Simulation summary

Measurements on SnO2 (P42/mnm) find an electron affinity of 4.9 eV. When the (0001) face of SnO2 (space group P3121, #152) (10.4-Å-thick slab) is calculated with HSE06@PBE, the electron affinity χ is 5.32 eV.
When the (110) face of NaNO2 (space group Imm2, #44) (6.1-Å-thick slab) is calculated with DFT-PBE, the electron affinity χ is 3.07 eV.
When the (010) surface of Au2O3 (space group Fdd2) (9.7 Å film) is calculated with DFT-PBE, the electron affinity χ is 6.34 eV.
When a two-dimensional (2D) nanosheet of SnPbO2 (space group P4mm, #99) (number of layers: 2) is calculated with DFT (LDA) (remark: doubtful), the electron affinity χ is 2.14 eV.
When a two-dimensional (2D) nanosheet of Bi2S3 (space group R-3m, #166) (1L nanosheet) is calculated with r2SCAN+D4, the electron affinity χ is 5.20 eV.
When the (110) face of Li4C2PN3 (space group Amm2, #38) (8.0-Å-thick slab) is calculated with DFT-r2SCAN, the electron affinity χ is 1.73 eV.
We ran PBE+D3(BJ) on a two-dimensional (2D) nanosheet of ordered SnSe0.75S1.25 (space group Cm, #8) (number of layers: 2) (remark: doubtful) and found that its electron affinity χ is 5.35 eV.
Measurements on NaCl (rock salt, Fm-3m) find an electron affinity of 0.5 eV (single crystal, from lowering of Na work function at Na colloids in NaCl, photoconductivity versus photoemission threshold). When the (001) face of NaCl (14.0-Å-thick slab) is calculated with DFT-r2SCAN, the electron affinity χ is 1.08 eV.